Calculated properties

With r²SCAN, we obtain for W segregated at the fcc Cu Σ5 (310)[001] symmetric tilt GB (replacing Cu, 2.47 solute atoms per nm²) a shortest W–Cu interatomic distance of 2.62 angstrom, a Bader charge q_B of the W impurity of 0.67 e and an extra boundary-normal displacement of the grains compared with the clean boundary (positive = expansion) of 0.04 angstrom.